1. CaCo$_{3}$Si$_{2}$(10-10) surface in P6/mmm, outermost layer CaCo, subsurface Si: r2SCAN WF 3.5 eV
2. BeSiAsP(110) surface in Cc, outermost layer a half-occupied layer of As, subsurface Be, from the bulk band edges: HSE06 CBM depth below vacuum 3.6 eV
3. BaCu2O2 in I41/amd, Fe on Cu's site, in the growth that favours it most: r2SCAN with HSE06 band edges defect formation energy with E$_{F}$ halfway between the VBM and CBM 2.20 eV
4. wurtzite ZnO in P63mc, N on O's site next to S on O's site: HSE06 (remark: N_O–S_O can rearrange into a lower defect) spin magnetic moment in the +3 charge state 0 Bohr magnetons, spin magnetic moment in the +2 charge state 1 Bohr magnetons, spin magnetic moment in the +1 charge state 0 Bohr magnetons, spin magnetic moment in the 0 charge state 1 Bohr magnetons, spin magnetic moment in the -1 charge state 0 Bohr magnetons
5. MgGeTeO6 in P-31c, interstitial H, in equilibrium with the phases into which the crystal would decompose: r2SCAN with HSE06 band edges (remark: further charges may be stable) defect formation energy with E$_{F}$ halfway between the VBM and CBM 0.12 eV
6. RbMnF$_{4}$·H$_{2}$O(101) surface in C2/c, outermost layer H (out of FH), subsurface Rb, F (out of FH) and O: r2SCAN+U magnetization integrated within the sphere around each topmost Mn atom 3.21 Bohr magnetons
7. inverse trirutile Cr$_{2}$TeO$_{6}$(100) surface, outermost layer 3 O, subsurface Cr$_{2}$Te: r2SCAN+U E$_{surf}$ 1.7 J/m^2
8. Ag$_{5}$(PO$_{4}$)Se in P4/nmm, F$_\text{O}$ center: r2SCAN with HSE06 band edges donor level (+1/0) above E$_{v}$ 1.33 eV, donor level (+1/0) below E$_{c}$ 0.02 eV